First-principles data

HSE06 under pressure (with r2SCAN's cells and pressures) predicts that ScAl3C3 [Pbca, #61] has a least direct HSE06 gap's slope with the logarithm of the volume of 0.84 eV.
HSE06 under pressure (with r2SCAN's cells and pressures) gives K2Na2CdP2 [R-3m, #166] a least direct HSE06 gap's slope with the logarithm of the volume of -2.66 eV.
HSE06 under pressure (with r2SCAN's cells and pressures) predicts that CoRhS3 [R-3, #148] has a least direct HSE06 gap's slope with the logarithm of the volume of 0.96 eV.
HSE06 under pressure (with r2SCAN's cells and pressures) predicts that CoRhO3 [R3c, #161] has a least direct HSE06 gap's slope with the logarithm of the volume of -2.30 eV.